Calculated properties

Within DD-RSH-CAM, substitutional N on the O site (N(O)) in cubic La2O3 in Ia-3 (remark: this charge state isn't settled) is found to have a shortest N–O bond length, q = +5 of 1.22 Å, a N off-site displacement, q = +5 of 2.43 Å, a shortest N–O bond length, q = +4 of 1.33 Å, a N off-site displacement, q = +4 of 2.38 Å, a shortest N–O bond length, q = +2 of 1.37 Å and a N off-site displacement, q = +2 of 1.90 Å.